According to r2SCAN+rVV10, TlGdS2 (R-3m) (at 300 K) has a lattice thermal conductivity along the a axis within a single 100 nm grain of 2.0 W/m-K, a lattice thermal conductivity along the b axis within a single 100 nm grain of 2.0 W/m-K and a c-axis lattice thermal conductivity of a single 100 nm grain of 0.95 W/m-K. According to HSE06+SOC, Ga₂InSb₃ (Cc) has an intrinsic carrier conc. (T = 300 K) of 3.5e+14 per cm³, an intrinsic carrier conc. (T = 600 K) of 6e+16 per cm³ and an intrinsic carrier conc. (T = 900 K) of 5.8e+17 per cm³. According to r2SCAN+rVV10, La4SbTe2Se (P2/m) has a one-dimensional rms displacement of La atoms at 0 K of 0.038 Å, a one-dimensional rms displacement of Sb atoms at 0 K of 0.037 Å, a one-dimensional rms displacement of Te atoms at 0 K of 0.038 Å and a one-dimensional rms displacement of Se atoms at 0 K of 0.043 Å. According to r2SCAN+rVV10, AlZn₂CuTe₄ (I4̄2m) (at T = 300 K) has a lattice thermal conductivity along the a axis within a single 100 nm grain of 4.9 W/m-K, a lattice thermal conductivity along the b axis within a single 100 nm grain of 4.9 W/m-K and a c-axis lattice thermal conductivity of a single 100 nm grain of 4.3 W/m-K.